With DFT (r2SCAN), we obtain for trigonal Cd₂SrSb₂(112̄0) surface (P3̄m1, trigonal) (t_film = 9.4 Å) an IP of 4.1 eV.
With DFT-PBEsol, we obtain for tetragonal MoIn₂O₆(001) surface (P4₂/mnm, tetragonal) (t_film = 4.8 Å) an IP of 5.0 eV.
Calculations on trigonal Al₂GaAs₂Sb(112̄0) surface (P3m1, trigonal) (t_film = 8.3 Å) with hybrid DFT (HSE06) yield an IP of 5.4 eV.
With hybrid DFT (HSE06), we obtain for monoclinic ordered Hf₀.₅Ti₀.₅O₂(001) surface (P2/c, monoclinic) (t_film = 10.2 Å) an IP of 7.1 eV.
Calculations on tetragonal GaRbF₄(100) surface (I4̄m2, tetragonal) (t_film = 7.4 Å) with DFT-PBE yield an IP of 8.6 eV.
With DFT-PBEsol, we obtain for the (11-20) surface of Ga2AlAs2Sb (P3m1) (10.4 Å film) an IP of 4.9 eV.
With DFT-PBEsol, we obtain for trigonal Cd₃S₂Se(112̄0) surface (P3m1, trigonal) (t_film = 6.4 Å) an IP of 5.9 eV.
With hybrid DFT (HSE06), we obtain for tetragonal MgTe₃(100) surface (P4̄2₁m, tetragonal) (t_film = 11.7 Å) (remark: doubtful: the cells may differ in a second way, such as a distortion that only some of them made, so their differences needn't come from the stated change) an IP of 5.5 eV.
With PBE+D3, we obtain for CuPt-ordered In₀.₅Ga₀.₅As(112̄0) surface (t_film = 6.3 Å) an IP of 5.0 eV.
With DFT (LDA), we obtain for rhombohedral AgHF₂(112̄0) surface (R3̄m, rhombohedral) (t_film = 7.4 Å) an IP of 6.3 eV.
With PW91, we obtain for a (010) film of InGaAlAs3 (about 10 Å thick ({100} on the underlying tetragonal axes), with P for the outermost As) an IP of 5.2 eV.
Calculations on monoclinic ordered In₀.₂₅Ga₀.₇₅As(010) surface (Cm, monoclinic) (t_film = 6.1 Å) with DFT-PBE yield an IP of 5.2 eV.